With DFT-PBEsol, we obtain for Al2S3 (dialuminum trisulfide) (space group I41md) a V/N of 24 A^3/atom.

With r2SCAN+rVV10, we obtain for the (010) surface of SrAg2GeS4 (space group Pmn21) (13.0 Å film) a CBM depth below vacuum of 3.8 eV.

With HISS, we obtain for V_Si× in inverse Heusler Fe2CoSi (32-atom simulation cell) (remark: doubtful: the run may have ended in a false, metastable or unconverged electronic or spin state) a DOS within ~0.4 eV of EF of 0.345 states/eV per atom, a spin polarisation of the electronic states near the Fermi level of -43.02 %, a total magnetic moment per cell of 55.01 μB and a largest on-site spin moment of 3.235 μB.

With DFT-r2SCAN, we obtain for V_La× in Ca-La compound Ca3La2 (space group R-3m) (35-site supercell, μ_Ca at the Ca-rich limit) a formation energy E_f of 1.8 eV.

With DFT-HSE06, we obtain for O substituting for N in a sheet of AlB2N3 (8.33% O) a calculated maximum bandgap in the neighbourhood of the Fermi energy of 4.509 eV, a calculated highest occupied to lowest unoccupied eigenvalue gap of 0.258 eV, a total magnetic moment per cell of 1 μB and a largest on-site spin moment of 0.028 μB.

With optB88-vdW, we obtain for a (11-20)-oriented film of Al1 Ga4 N2 P3 (~7 Å thick, indexed on the ordered crystal's axes) an ionization potential of 5.6 eV.

With DFT-r2SCAN, we obtain for the (110) face of Ti-Ni-Zn compound TiNi3Zn2 (space group P4/mmm) (film thickness 7.7 Å) a specific surface energy of 1.8 J/m².

Calculations on a freestanding sheet of HfNb2Se6 (hafnium niobium selenide) (space group C2/m) (1 layer thick) with r2SCAN+D3(BJ) yield a heat of formation of -1.0 eV atom⁻¹.

With rVV10, we obtain for a sheet of In2Ga6Se7S (space group Cm) (2 layers) (remark: doubtful) an ionization potential of 5.6 eV.

With HSE03, we obtain for the Cu1 In1 S1 Te1 (010) surface (space group Cc) (film thickness 8.2 Å) a calculated smallest valence-to-conduction band gap at the same k-point of 1.620 eV.

With rVV10, we obtain for V_S× (next to 3 Mo) in ordered W0.25Mo0.75S0.5Te1.5 (space group Cm) (24-atom supercell, elemental reference states) a formation energy E_f of 3.5 eV.

With DFT-r2SCAN, we obtain for W_Ti in Ti6Al2O (titanium aluminum oxide) (space group Fm-3m) (substitution level 1/24) (remark: doubtful) a substitution energy E_sub of 1.0 eV.